Simulation summary

PET-MAD-S 1.6 (machine-learned potential) predicts that a neutral Ba-site vacancy (V$_{\mathrm{Ba}}$) in Ba$_{2}$Ir$_{3}$AgSn$_{4}$ (P$\bar{4}$m2) (30 atoms per supercell, pure elements as reference) has an E$_{form}$ of 3.73 eV.
GGA-PBEsol gives a neutral S-site vacancy (V$_{\mathrm{S}}$) (site 2 of 4) in Hg$_{2}$Zn$_{5}$S$_{4}$Se$_{3}$ (Cm) (42 atoms per supercell, pure elements as reference) an E$_{form}$ of 3.68 eV.
r²SCAN gives neutral antisite Ru on the Sc sublattice (Ru$_{\mathrm{Sc}}$) (next to 4 Ir and 4 Ru) in Sc$_{3}$Ru$_{2}$Ir (P4/mmm) (24 atoms per supercell, pure elements as reference) (remark: doubtful) an E$_{form}$ of 2.37 eV.
HSE predicts that a neutral F-site vacancy (V$_{\mathrm{F}}$) in BaGaSbF (P4/nmm) (32 atoms per supercell, pure elements as reference) (remark: doubtful: it includes the strain energy of another functional's geometry) has an E$_{form}$ of 6.00 eV.
r²SCAN predicts that a neutral In-site vacancy (V$_{\mathrm{In}}$) in Ca$_{5}$In$_{2}$ (C2/c) (28-atom supercell, In-rich conditions) has an E$_{form}$ of 2.47 eV.
r²SCAN gives a neutral In vacancy (site 1 of 2) in BaIn2Te4 (P4/nbm) (28-atom cell, from the pure elements) an E$_{form}$ of 3.27 eV.
HSE gives a neutral In-site vacancy (V$_{\mathrm{In}}$) (site 3 of 4) in In$_{4}$N$_{3}$As (P3m1) (32 atoms per supercell, pure elements as reference) (remark: doubtful: it includes the strain energy of another functional's geometry) an E$_{form}$ of 0.44 eV.
vdW-DF-cx gives a neutral Zr-site vacancy (V$_{\mathrm{Zr}}$) (site 2 of 3) in ZrTaC$_{2}$ (P3m1) (36 atoms per supercell, pure elements as reference) (remark: doubtful: it includes the strain energy of another functional's geometry) an E$_{form}$ of 8.05 eV.